With r2SCAN+rVV10, we obtain for the reaction NH2* + H2S → SH* + NH3 (surface group's replacement) on amorphous Si2N2O with 1.7 NH2, 3.4 OH and 3.4 NH per nm² (A$_{cell}$ = 1.18 nm²) (remark: not checked against measurements; its edge-sharing tetrahedra may be unusually reactive; one patch of a glass that a learned potential made; the by-product is still bonded) an energy change on going from infinitely separated reactants to surface-bound products, before any desorb of -0.13 eV and a volatile by-product desorption energy of 0.13 eV.
Calculations on ruthenium diffusion by exchange with a vacancy in Ti [P6$_{3}$/mmc] (occupying the Ti lattice site, associated with a missing Ti atom) with optB86b-vdW on r2SCAN geometries (remark: not checked against measurements; a lower path may be missing) yield a migration barrier within the (001) plane of 0.67 eV and a highest saddle-point energy for solute jumps, relative to the most stable solute–vacancy pair of 0.67 eV.